DFT results

At the PET-OMat-S (machine-learned potential) level, Sc3FeN in Pm-3m shows a heat of formation of -0.7 eV/atom.
According to PBEsol, Hf2NbAs in P4/mmm has a heat of formation of -0.5 eV/atom.
According to rSCAN, Ba4SiGeTe8 in Pm (remark: doubtful: it includes the strain energy of another functional's geometry) has a heat of formation of -1.2 eV/atom.
According to r2SCAN, In2GaAlSb4 in I-42m has a heat of formation of -0.2 eV/atom.